Simulation summary

1. PtGe2 (Pa-3): DFT (PBE) density 9.84 g/cm3, E_compound − E_competing phases 81 meV per atom, E_coh 4.60 eV/atom, density of states at the Fermi energy 0.52 per eV per atom
2. Zn2GaPS2 (Imm2): r2SCAN+rVV10, averaged at 300 K mean hole effective mass mh* 0.53 m₀
3. Rb2TiO3 (rubidium metatitanate) (Cmcm, #63): DD-r2SCANH with spin-orbit coupling theoretical band gap Eg 7.0 eV
4. NaHCl2 (C2/m, #12): r2SCAN+rVV10 V/N 21 Å^3/atom
5. Pd7Ca4Ge6 (Im-3m, #229): a learned potential, at 300 K with vibrations, on a structure that the potential relaxed and DFT didn't vibrationally corrected equilibrium volume at room temperature (machine learning interatomic potential) 18.23 Å^3/atom
6. Zr2N (I41/amd): DFT (r2SCAN) formation energy per atom -1.4 eV/atom
7. ULi2F6 (P31m, #157): hybrid DFT (HSE06) largest atomic magnetic moment 1.68 Bohr magnetons, magnetisation μ0M 0.00 T, energy by which FM order is favored over the best competing order -1 meV per magnetic atom
8. InBePO4 (Pna2_1, #33): hybrid DFT (HSE06) theoretical band gap Eg 3.1 eV